First-principles data

- NbMoRu6 in No. 187: MACE-MPA-0 (machine-learned potential) lowest optical phonon frequency at Γ (imaginary shown as negative) 93.83 1/cm